Calculated properties

We ran DFT (r2SCAN) on the (211) surface of Cu3V4O12 (Im-3) and found that its r2SCAN molecular adsorption energy of H2 is -0.27 eV.

When the (11-2) surface of CdNiAlO4 (C2/c) is calculated with DFT (r2SCAN), the r2SCAN molecular adsorption energy of H2 is -0.14 eV.

We ran DFT (r2SCAN) on the (061) surface of Hf3Zr6O (Cmc21) and found that its r2SCAN molecular adsorption energy of H2 is -0.55 eV.

We ran DFT (r2SCAN) on the (10-10) surface of InZr3N2 (P63/mmc) and found that its r2SCAN molecular adsorption energy of H2 is -0.23 eV.

When the (11-1) surface of Cs2SiSe4 (C2/m) is calculated with DFT (r2SCAN), the r2SCAN molecular adsorption energy of H2 is -0.06 eV.

When the (10-14) surface of Y2CSe (R-3m) is calculated with DFT (r2SCAN), the r2SCAN molecular adsorption energy of H2 is -0.14 eV.

We ran DFT (r2SCAN) on the (100) surface of La3SbI3 (I4132) and found that its r2SCAN molecular adsorption energy of H2 is -0.20 eV.

When the (0001) surface of rubidium thulium double tungstate (P-3m1) is calculated with DFT (r2SCAN), the r2SCAN molecular adsorption energy of H2 is -0.08 eV.